Computed values

Calculations on shortite Na2Ca2C3O9 (absolute temperature 300 K) with r²SCAN yield a lattice thermal conductivity along the a axis within a single 100 nm grain of 1.9 W m⁻¹ K⁻¹.
With r²SCAN, we obtain for BaSb2B2O7 (space group R32) (at 300 K) a lattice thermal conductivity along the a axis within a single 100 nm grain of 1.8 W m⁻¹ K⁻¹, a lattice thermal conductivity along the b axis within a single 100 nm grain of 1.8 W m⁻¹ K⁻¹ and an intragranular κ_lat along the c axis (grain size 100 nm) of 0.94 W m⁻¹ K⁻¹.
With r2SCAN+rVV10, we obtain for C3H4LiN7O (space group P-1, no. 2) (absolute temperature 300 K) a lattice thermal conductivity along the a axis within a single 100 nm grain of 3.5 W m⁻¹ K⁻¹ and an intragranular κ_lat along the c axis (grain size 100 nm) of 3.4 W m⁻¹ K⁻¹.
With r²SCAN, we obtain for AgBS2 (space group R3c) (at 300 K) an intragranular κ_lat along the c axis (grain size 100 nm) of 0.39 W m⁻¹ K⁻¹.
Calculations on Ag2Al2SnS6 (silver aluminum tin sulfide) (space group C2/m, no. 12) (absolute temperature 300 K) with r²SCAN yield a lattice thermal conductivity along the a axis within a single 100 nm grain of 2.5 W m⁻¹ K⁻¹, a lattice thermal conductivity along the b axis within a single 100 nm grain of 2.4 W m⁻¹ K⁻¹ and an intragranular κ_lat along the c axis (grain size 100 nm) of 2.2 W m⁻¹ K⁻¹.
With r²SCAN, we obtain for diphosphorus pentoxide (space group Fdd2, no. 43) (absolute temperature 600 K) a lattice thermal conductivity along the a axis within a single 100 nm grain of 3.6 W m⁻¹ K⁻¹, a lattice thermal conductivity along the b axis within a single 100 nm grain of 2.5 W m⁻¹ K⁻¹ and an intragranular κ_lat along the c axis (grain size 100 nm) of 1.7 W m⁻¹ K⁻¹.
With r²SCAN, we obtain for KBeP3O9 (space group P212121) (at 300 K) a lattice thermal conductivity along the a axis within a single 100 nm grain of 1.6 W m⁻¹ K⁻¹ and a lattice thermal conductivity along the b axis within a single 100 nm grain of 1.5 W m⁻¹ K⁻¹.
Calculations on talc-1A (Mg3Si4O12H2) (absolute temperature 300 K) with r2SCAN+rVV10 yield a lattice thermal conductivity along the a axis within a single 100 nm grain of 18 W m⁻¹ K⁻¹, a lattice thermal conductivity along the b axis within a single 100 nm grain of 18 W m⁻¹ K⁻¹ and an intragranular κ_lat along the c axis (grain size 100 nm) of 1.7 W m⁻¹ K⁻¹.
With r2SCAN+U, we obtain for cobalt metaphosphate (space group C2/c, no. 15) (absolute temperature 600 K) a lattice thermal conductivity along the b axis within a single 100 nm grain of 1.5 W m⁻¹ K⁻¹ and an intragranular κ_lat along the c axis (grain size 100 nm) of 1.3 W m⁻¹ K⁻¹.
With r²SCAN, we obtain for monoclinic BaCO3 (space group P21/m) (at 300 K) a lattice thermal conductivity along the a axis within a single 100 nm grain of 2.0 W m⁻¹ K⁻¹, a lattice thermal conductivity along the b axis within a single 100 nm grain of 2.2 W m⁻¹ K⁻¹ and an intragranular κ_lat along the c axis (grain size 100 nm) of 1.8 W m⁻¹ K⁻¹.